{"compound": "CdHgZnS₃", "space_group": "P3m1", "method": "MACE-MPA-0 (machine-learned potential)", "formation energy from the elements [eV per atom]": -0.50}